θ-Al2O3 (C2/m), Hf on Al's site next to Hf on Al's site, charge +1, spin 1/2, on the Al site with 6 O at a mean 1.93 Å and the Al site with 6 O at a mean 1.93 Å, about Cs symmetry, nucleus: Al with 4 O at 1.74 to 1.75 Å, 3.31 Å from the atom with the most spin | r2SCAN on HSE06 geometries (remark: the isotropic part lacks core polarization) | isotropic ²⁷Al hyperfine coupling a: 10.8 MHz | axial ²⁷Al hyperfine coupling b (A∥ = a + 2b): 0.87 MHz
wurtzite AlN (P6₃mc), Li_Al-Ga_Al pair, charge 0, spin 1, about Cs symmetry, nucleus: Al with 4 N at 1.87 to 1.91 Å, 4.62 Å from the atom with the most spin, mean of 2 alike | DD-PBE0 on HSE06 geometries (remark: the isotropic part lacks core polarization) | isotropic ²⁷Al hyperfine coupling a: -13.2 MHz | axial ²⁷Al hyperfine coupling b (A∥ = a + 2b): 0.56 MHz